First-principles data

Task: estimate the DFT (r2SCAN) result for a Ga3PdRh2Sc3(10-10) slab in #189 (d_slab = 18.6 Å).
Answer: specific surface energy 1.80 J/m2

Q: What does r2SCAN+D3(BJ) give for an IrGe(100) slab in #62 (d_slab = 13.9 Å)?
A: The near-Fermi-level density of states (DOS, window half-width ≈ 0.2 eV) is 0.510 states/eV per atom.